Simulation summary

gaseous MoO(SiH3O)(SiH3)Br2 by ωB97X-D3(BJ) => dipole moment μ 1.85 D
gaseous Ag(NH2) by PBE0-D3(BJ) => dipole moment 3.28 D, HOMO energy, E_HOMO -6.16 eV, calculated frontier orbital energy gap 3.82 eV, ZPE correction to the electronic energy 63.1 kJ/mol, absolute entropy at 298 K (standard state) 259 J/(mol K), harmonic frequency of the strongest IR band 710 cm^-1
neutral Ne atom interacting with a neutral Y atom in vacuum, lowest electronic state found, positive if the Y end is positive by scalar-relativistic r2SCAN => electric dipole moment at an internuclear distance of 0.5 Å 3.33 D, electric dipole moment at an internuclear distance of 0.6 Å 1.26 D, electric dipole moment at an internuclear distance of 0.7 Å 1.11 D, electric dipole moment at an internuclear distance of 0.8 Å 0.59 D, electric dipole moment at an internuclear distance of 0.9 Å -0.35 D, electric dipole moment at an internuclear distance of 1 Å -0.47 D
gaseous SiCl2(OtBu), name: (tert-butoxo)dichlorosilicon by ωB97M-V without VV10//ωB97X-D3(BJ) => μ 3.02 D
gaseous SiH2Br2 by PBE0-D3(BJ) => dipole moment 1.04 D, HOMO energy, E_HOMO -8.60 eV, calculated frontier orbital energy gap 7.78 eV, ZPE correction to the electronic energy 50.9 kJ/mol, absolute entropy at 298 K (standard state) 310 J/(mol K), harmonic frequency of the strongest IR band 832 cm^-1
gaseous [LaPh3]2 by PBE0-D3(BJ) => dipole moment 1.52 D, HOMO energy, E_HOMO -6.11 eV, calculated frontier orbital energy gap 4.30 eV, ZPE correction to the electronic energy 1410.0 kJ/mol, absolute entropy at 298 K (standard state) 945 J/(mol K), harmonic frequency of the strongest IR band 720 cm^-1
gaseous Nb(C9H20N3)(NMe2)4 (C9H20N3 has SMILES CCN=C([N-]C(C)(C)C)N(C)C), from the crystal with space group P21/c, 4 formula units per primitive cell, hypothetical packing copied from the Ta analogue by rev-vdW-DF2 => dipole moment μ 1.42 D, lowest harmonic frequency ω_min 34 cm^-1, d_avg(Nb–N) 2.130 angstrom
gaseous CoHCl(CO)2(NO) by ωB97X-D3(BJ) (remark: spin-contaminated) => dipole moment μ 3.93 D
an isolated pair of neutral Kr and Au atoms, lowest electronic state found, positive if the Au end is positive by scalar-relativistic r2SCAN => electric dipole moment at an internuclear distance of 2.4 Å -2.37 D, electric dipole moment at an internuclear distance of 2.6 Å -1.93 D, electric dipole moment at an internuclear distance of 2.8 Å -1.48 D, electric dipole moment at an internuclear distance of 3 Å -1.07 D
gaseous GeH3Ph, name: phenylgermane by ωB97M-V without VV10//ωB97X-D3(BJ) => μ 0.73 D
gaseous C2H8Br2Si2 (SMILES Br[SiH2]CC[SiH2]Br), from the crystal with space group Pbca, 4 formula units per primitive cell by rev-vdW-DF2 => dipole moment μ 0.00 D, lowest harmonic frequency ω_min 24 cm^-1, d_avg(Si–Br) 2.245 angstrom, d_avg(Si–C) 1.876 angstrom
neutral Cr atom interacting with a neutral Pd atom in vacuum, lowest electronic state found, positive if the Pd end is positive by scalar-relativistic r2SCAN => electric dipole moment at an internuclear distance of 0.25 Å -0.11 D, electric dipole moment at an internuclear distance of 0.3 Å 0.53 D, electric dipole moment at an internuclear distance of 0.35 Å 1.05 D, electric dipole moment at an internuclear distance of 0.4 Å 1.13 D, electric dipole moment at an internuclear distance of 0.45 Å 1.35 D, electric dipole moment at an internuclear distance of 0.5 Å -1.32 D
gaseous Al(C5Me5)Me, name: methyl(pentamethylcyclopentadienyl)aluminium by ωB97M-V without VV10//ωB97X-D3(BJ) => μ 1.86 D
gaseous GeMe2Et, name: ethyldimethylgermanium by ωB97M-V without VV10//ωB97X-D3(BJ) => μ 0.55 D
neutral Cu atom interacting with a neutral W atom in vacuum, lowest electronic state found, positive if the W end is positive by scalar-relativistic r2SCAN => electric dipole moment at an internuclear distance of 0.8 Å 3.13 D, electric dipole moment at an internuclear distance of 0.9 Å 3.19 D, electric dipole moment at an internuclear distance of 1 Å 3.11 D, electric dipole moment at an internuclear distance of 1.1 Å 2.10 D, electric dipole moment at an internuclear distance of 1.2 Å 2.09 D, electric dipole moment at an internuclear distance of 1.3 Å 2.05 D
gaseous MnCl2, name: manganese dichloride by ωB97M-V without VV10//ωB97X-D3(BJ) => μ 0.00 D
gaseous MoO2(HCOO)Br by ωB97X-D3(BJ) => dipole moment μ 3.49 D
gaseous GaMe(OMe)2, name: dimethoxo(methyl)gallium by ωB97M-V without VV10//ωB97X-D3(BJ) => μ 1.94 D
neutral Ne atom interacting with a neutral Ga atom in vacuum, lowest electronic state found, positive if the Ga end is positive by scalar-relativistic r2SCAN => electric dipole moment at an internuclear distance of 0.15 Å -5.37 D, electric dipole moment at an internuclear distance of 0.2 Å -5.02 D, electric dipole moment at an internuclear distance of 0.25 Å -1.13 D, electric dipole moment at an internuclear distance of 0.3 Å -1.72 D, electric dipole moment at an internuclear distance of 0.35 Å -0.98 D, electric dipole moment at an internuclear distance of 0.4 Å 0.01 D
gaseous HfBr4, from the crystal with space group Pa-3, 8 formula units per primitive cell, hypothetical packing copied from the Ti analogue by rev-vdW-DF2 => dipole moment μ 0.00 D, lowest harmonic frequency ω_min 62 cm^-1, d_avg(Hf–Br) 2.453 angstrom
gaseous SbCl2(OEt) by PBE0-D3(BJ) => dipole moment 1.68 D, HOMO energy, E_HOMO -8.42 eV, calculated frontier orbital energy gap 6.84 eV, ZPE correction to the electronic energy 190.5 kJ/mol, absolute entropy at 298 K (standard state) 403 J/(mol K), harmonic frequency of the strongest IR band 1086 cm^-1
gaseous C3F6, name: hexafluoropropene by ωB97M-V without VV10//ωB97X-D3(BJ) => μ 1.06 D, mean static electronic polarisability 6.49 Å3
gaseous GaBr, name: gallium monobromide by ωB97M-V without VV10//ωB97X-D3(BJ) => μ 2.66 D
gaseous Rh(EtCp) by ωB97X-D3(BJ) => dipole moment μ 1.50 D